Calculated properties

- RuCl2(CO)2 adsorbed on the Ru(0001) surface: rev-vdW-DF2 (remark: this method missed its lab check) ΔEf (vs. Ru(s), CH4(g), H2O(g), HCl(g), H2(g)) -0.18 eV
- CH3CCH3 adsorbed on Si/Ti-terminated C54-TiSi2(131) (axes a < b < c): RPBE//rev-vdW-DF2 (remark: the same calculation in rev-vdW-DF2 missed its lab check) formation energy relative to CH4(g) and H2(g) 2.87 eV
- N on O's site in amorphous InGaZnO4 (cooled at 3 K/ps), at an O site originally bonded to Ga at 1.84 Å, In at 2.06 Å, In at 2.12 Å, Fermi level at the conduction band minimum, against ½N2 and ½O2: HISS (remark: a learned potential made the glass; not checked against measurements, and a related check on crystals missed; one site in one model) energy of formation for charge state +1 6.50 eV, energy of formation for charge state -1 3.39 eV
- CN surface species on a RuAl(100) slab with aluminum termination: RPBE//rev-vdW-DF2 (remark: the same calculation in rev-vdW-DF2 missed its lab check) formation energy referenced to gas-phase CH4, NH3 and H2 2.21 eV
- an interstitial N2 molecule in amorphous In-Ga oxide (In:Ga = 1:2), at a site beside a void where it rests at charge 0 as an N2 molecule, with N bonded to no metal, and N bonded to no metal, Fermi level at the conduction band minimum, against N2 gas: HISS (remark: a learned potential made the glass; not checked against measurements; without dispersion; one site in one model) energy of formation for charge state 0 1.46 eV
- adsorbed C2 on Rh(111) with preadsorbed O at 7.9 atoms/nm², slab area 1.01 × 10⁻¹⁴ cm² per cell: optB88-vdW//rev-vdW-DF2 (remark: the same calculation in rev-vdW-DF2 missed its lab check on clean surfaces; the layer rearranges into a higher form than its reference, and a lower one may exist; the search may have missed a lower arrangement of the layer) formation energy relative to CH4(g) and H2(g) 5.47 eV, adsorption energy difference from the bare surface (positive if weaker) 1.84 eV
- interstitial Cl in amorphous In-Ga-Zn oxide (In:Ga:Zn = 2:3:1), at a site where it rests at charge -1 as a chloride ion, with Cl bonded to In at 2.62 Å, Ga at 2.66 Å, In at 2.69 Å, In at 2.72 Å, Fermi level at the conduction band minimum, against ½Cl2: HSE06 (relaxed in HSE06) (remark: a learned potential made the glass; not checked against measurements; one site in one model) energy of formation for charge state -1 -0.98 eV
- Mo((CH3)3CN)* on Mo(321): r2SCAN+rVV10//rev-vdW-DF2 (remark: the same calculation in rev-vdW-DF2 missed its lab check) formation energy (reference phases: Mo(s), CH4(g), NH3(g), H2(g)) 1.46 eV